Computed values

Calculations on (0001)-oriented wurtzite Al0.67Sc0.33N between shorted (111)-oriented iridium electrodes (8 cation planes thick, ordered alloy with zigzag chains of the rarer cation, fcc Ir strained to fit the film, abrupt single-domain model, polarized from bottom to top, with one N moved from the film's outermost layer into the electrode at the bottom interface, one per 55 Å², neutral cell, planes counted from the interface that the polarization points away from) with r2SCAN+rVV10 (remark: not checked against measurements) yield a ΔE_band relative to EF at cation plane no. 7 (defective − defect-free) of -0.02 eV and a ΔE_band relative to EF at cation plane no. 8 (defective − defect-free) of 0.00 eV.